Formula & Space group & Functional & Result \\
\hline
trigonal KLiCu2Se2 & P-3m1 & r²SCAN & mh* (ab plane) 0.36 mₑ; c-axis hole mass mh,c 7.8 mₑ \\
K2HgTeSe & P21/m & r2SCAN+rVV10 & average volume per atom 35 Å3/atom \\
cuspidine (Ca4Si2O7F2) & - & r²SCAN & bulk modulus 94 GPa \\
triclinic NiCr(PO4)2 & P1 & r2SCAN+U & minimum P–O interatomic distance 1.48 angstrom; minimum Cr–O interatomic distance 1.84 angstrom; minimum Ni–O interatomic distance 1.92 angstrom \\
orthorhombic RbCe2S6 & Immm & r2SCAN+rVV10 & Ce 5d contribution to N(EF) in states per eV per Ce atom 0.040; Ce 4f contribution to N(EF) in states per eV per Ce atom 2.25; S 3p contribution to N(EF) in states per eV per S atom 0.013 \\
orthorhombic CsPbPdF6 & Imma & r2SCAN shifted to the HSE06 gap & static refractive index n(0) 1.75; high-frequency dielectric constant 3.05; 589 nm refractive index 1.83; double refraction at long wavelengths 0.161; birefringence at a wavelength of 589 nm 0.308; νd 8.1 \\
monoclinic Zr4TiTe8 & C2/m & r2SCAN+rVV10 & E_f -1.1 eV atom⁻¹ \\
tetragonal RbKOs2O8 & I-4m2 & r²SCAN & opposite-spin valence band edge below the VBM 3.29 eV; E_CBM(opposite spin) − E_CBM 0.25 eV \\
rhombohedral YScTeSe & R3m & r²SCAN & absorptive part of the interband relative permittivity at 0.5 eV 76; absorptive part of the interband relative permittivity at 0.75 eV 47; absorptive part of the interband relative permittivity at 1 eV 27; absorptive part of the interband relative permittivity at 1.25 eV 19; absorptive part of the interband relative permittivity at 1.5 eV 18; absorptive part of the interband relative permittivity at 2 eV 7.0 \\
trigonal Ba6Ir2Au & P-31m & r²SCAN & Ba 5p electron count per atom (filled states) 6.0; barium 5p band centre (filled states only, Fermi level at zero) -13.88 eV; Ir 5d electron count per atom (filled states) 8.9; iridium 5d band centre (filled states only, Fermi level at zero) -1.66 eV; Au 5d electron count per atom (filled states) 9.9; gold 5d band centre (filled states only, Fermi level at zero) -4.40 eV \\
Zr4InSi & P4/mcc & r²SCAN & intensity reflection coefficient at 450 nm 44 %; intensity reflection coefficient at 550 nm 51 %; intensity reflection coefficient at 633 nm 56 %; intensity reflection coefficient at 650 nm 56 % \\
monoclinic CsAgCdBr4 & P2_1/m & r2SCAN+rVV10 & effective mass of electrons 0.37 mₑ \\
trigonal TlMnAs3S6 & P31c & r²SCAN & mean Bader charge on thallium atoms 0.68 e; mean Bader charge on manganese atoms 1.27 e; mean Bader charge on arsenic atoms 0.86 e; mean Bader charge on sulfur atoms -0.75 e \\
trigonal TaCr3Al2C2 & P3m1 & r²SCAN & computed VBM–CBM gap 0.0 eV \\
orthorhombic IrSI & Pmmn & r2SCAN+rVV10 & effective mass of electrons 0.40 mₑ \\
C6H16ClN & P31c & r2SCAN+rVV10 & main component Vzz of the EFG tensor at N -2.61 ×10²¹ V/m²; N-site field-gradient asymmetry parameter 0.00; magnitude of e²qQ/h at the N site 1.29 MHz; highest zero-field quadrupole resonance frequency of the N nuclei 0.969 MHz; main component Vzz of the EFG tensor at Cl 1.82 ×10²¹ V/m²; Cl-site field-gradient asymmetry parameter 0.00 \\